Simulation summary

Sr2P7I (P213) / r2SCAN+rVV10 shifted to the HSE06 gap / long-wavelength refractive index: 2.72 / optical permittivity ε$_{opt}$: 7.42 / refractive index at 589 nm: 2.98 / V$_{d}$: 7.4 / direct-transition absorption onset at α = 1 × 10⁴ cm⁻¹: 2.85 eV / computed energy difference ΔE (absorption onset minus band gap): 0.06 eV
monoclinic Pb$_{4}$O$_{2}$SCl$_{2}$ (C2/m, No. 12) / r2SCAN+rVV10 shifted to the HSE06 gap / long-wavelength refractive index: 2.47 / optical permittivity ε$_{opt}$: 6.12 / refractive index at 589 nm: 2.67 / long-wavelength birefringence: 0.175 / birefringence Δn at 589 nm: 0.258 / direct-transition absorption onset at α = 1 × 10⁴ cm⁻¹: 2.49 eV